At the LDA level, tetragonal K2AlF5 (potassium pentafluoroaluminate) [P4/mmm, #123] shows a calculated band gap of 6.78 eV.
According to r2SCAN, orthorhombic MnNi5 [Cmmm, #65] (in the TaNi5 lattice) has a net magnetic moment of 1.19 μB per atom.
At the PBEsol level, tetragonal TiVRu2Si4 [P4/mmm, #123] shows a calculated band gap of 0.00 eV.
According to HSEsol, tetragonal HfTiNbZn [P4mm, #99] has a density of states within about 0.2 eV of the Fermi level of 0.899 states/eV per atom and a mean Fermi velocity of 3.924 10⁵ m/s.
At the r2SCAN level, orthorhombic Zr2MnCo6Sn3 [Immm, #71] shows a volume of 14.7 Å³ per atom.
At the r2SCAN level, hexagonal RbBrF2 [P6_3/mmc, #194] (+2% (0001) biaxial strain) shows a calculated band gap of 3.49 eV.
At the GFN1-xTB (tight binding) level, Si5C [P3m1] (at 4 GPa) shows a volume of 17.6 Å³ per atom.
According to PBEsol, cubic sodium sulfide has a mean lattice thermal conductivity at 300 K of 6.194 W/(m K) and a mean lattice thermal conductivity at 300 K with a single isotope of each element of 6.212 W/(m K).
According to PBEsol, tetragonal VPd2Zn [P4/mmm, #123] (in the VPd2Au lattice) has a mean distance to the nearest neighbour of 2.729 Å and a mean distance from the Zn site to its 12 nearest neighbours of 2.768 Å.
According to HSE06, Al3AsSb2 [P3m1] (at 2 GPa) has a calculated smallest direct gap of 1.202 eV.
At the LDA level, IrPt [P4/mmm] (remark: doubtful) shows a mean Fermi velocity of 4.202 10⁵ m/s.
According to PET-OMat-S+D3(BJ) (machine-learned potential), orthorhombic Bi2S2Se [Immm, #71] (remark: without LO-TO splitting) has a highest zone-center phonon frequency of 219 cm⁻¹.